Within DFT (r2SCAN), Ru2Ni in Cmcm is found to have a N(E) within ~0.2 eV of E_F of 1.065 states/eV per atom, a G_VRH of 144.6 GPa, a Hill-averaged Young's modulus of 372.7 GPa, a polycrystalline Poisson's ratio ν (Hill average) of 0.289, a polycrystalline longitudinal sound velocity of 6.516 km/s and a speed of sound (shear waves, polycrystal) of 3.550 km/s.

ordered Cd0.5Mg0.5Se in P3m1 (+2.4% shear strain between [11-20] and [1-100]) was studied in DFT (r2SCAN), where its strain energy equals 0.767 meV/atom and its shear stress τ equals 0.371 GPa.